DFT results

cubic AgKGeCl<sub>6</sub> (#216) by vdW-DF -> lowest ω<sub>opt</sub>(Γ) (< 0 if imaginary) -87.78 cm⁻¹